URb3Cs2O6 (#12); r2SCAN; hole mass (at 12° from the normal to the ab plane): 3.2 m_e; hole mass (at 12° from a): 4.5 m_e; hole mass (along b): 5.1 m_e
Sn2NbZr3C2 (#156); r2SCAN; mean Bader basin volume (Zr): 14.0 Å³; mean Bader basin volume (Nb): 14.5 Å³; mean Bader basin volume (Sn): 27.4 Å³; mean Bader basin volume (C): 14.0 Å³